According to r2SCAN meta-GGA, Mg4Be3S6Se (R3m) has a mean electron mass of 0.42 electron masses.

At the r2SCAN meta-GGA level, NaHSe (P2_1/m) shows a mean electron mass of 0.30 electron masses.

According to r2SCAN+rVV10, GeO2 (C2/m) has a mean electron mass of 0.54 electron masses.

At the DFT (PBEsol) level, Mg2RuH6 (Fm-3m) (+1% uniaxial strain along [111]) shows a mean electron mass of 0.71 electron masses.